Simulation summary

r²SCAN predicts that Co2LaZn3 (space group Pmma) has an elastic constant (C11) of 155 GPa, an elastic constant (C12) of 72.7 GPa, an elastic constant (C13) of 51.8 GPa, an elastic constant (C22) of 145 GPa, an elastic constant (C23) of 51.2 GPa and an elastic constant (C33) of 136 GPa.